Calculated properties

Q: What does revPBE give for LuTiSeO₆ in P312, #149 (at 12 GPa) (remark: doubtful: the average over energy may be far from the value at the Fermi level itself, and can even change the other way)?
A: The average DOS within approximately ±0.2 eV of the Fermi level is 0.462 states/eV per atom.

Q: What does DFT-PBEsol give for Au3Cu5Sb8 in P-3m1 (-2% biaxial strain in the (0001) plane)?
A: The volume per atom is 20.0 Å^3/atom.

Task: estimate the DFT-PBE result for a freestanding sheet of Hf₂N₂FBr (remark: doubtful).
Answer: ionisation energy 6.44 eV

Task: estimate the DFT-PBEsol result for a sheet of InSbSeTe2 (on the lattice of BiSbSeTe2) (remark: doubtful).
Answer: electron affinity χ 4.43 eV